Simulation summary

Q: What does DFT (r2SCAN) give for the $\mathrm{Sc_{Si}}$–$\mathrm{Si_{C}}$ center in 4H-silicon carbide (P6$_{3}$mc, No. 186) (4H polytype, charge +4, Cs symmetry) (remark: further local modes may be missing)?
A: The mean Si–C distance (defect Si to 3 C neighbours) is 1.858 Å and the total spin moment m$_{spin}$ is 1 μB.